crystal & space group & method & result \\
\hline
(001)-oriented GeH₂TeO₆ surface & P1, No. 1 & r2SCAN+rVV10 & surface formation energy 0.39 J m-2 \\
Bi₆MoO₉Cl₆ & C2/m, No. 12 & G₀W₀@r2SCAN & computed G₀W₀ quasiparticle band gap 3.90 eV \\
(100)-oriented Li₆TlSn₈Br₂₄ surface & C2, No. 5 & DFT-r2SCAN & ionization potential (IP) 6.46 eV \\
Al2WO6 & Pbcn & r2SCAN+U & volume per atom 9.5 Å^3/atom \\
W₅ReSi₁₂ & Cmme, No. 67 & DFT-r2SCAN & shear modulus of elasticity 191 GPa; Young's modulus 452 GPa \\
Ba4TiO6 & I4/mmm & DFT-HSE06 & computed smallest valence-to-conduction band separation at the same k-point 3.32 eV \\
In₃O₄ & Fd3̄m, No. 227 & DFT-r2SCAN & calculated density 6.82 g/cc; E_compound − E_competing phases 117 meV per atom; cohesive energy Ec 4.30 eV per atom; density of states at the Fermi level 0.19 per eV per atom \\
(118)-oriented V₃WRe₅Al surface & I4/mmm, No. 139 & DFT-r2SCAN & surface formation energy 3.48 J m-2 \\
CsSn₉Se₁₈ & P3̄m1, No. 164 & r2SCAN+rVV10 & K0 15 GPa \\
CrV₂Te₃ & P6₃/mcm, No. 193 & r2SCAN+rVV10 & maximum local moment m_max 3.70 μB; magnetisation μ0M 0.34 T; abs(P(EF)) 100 %; ferromagnetic stabilization energy relative to the lowest competing magnetic order -85 meV per magnetic atom \\
Ta₈AsS & P4mm, No. 99 & DFT-r2SCAN & formation enthalpy -0.33 eV per atom \\
PdTi₉O₂₀ & I4̄, No. 82 & DFT-r2SCAN & calculated density 4.14 g/cc; E_compound − E_competing phases 33 meV per atom; cohesive energy Ec 6.44 eV per atom \\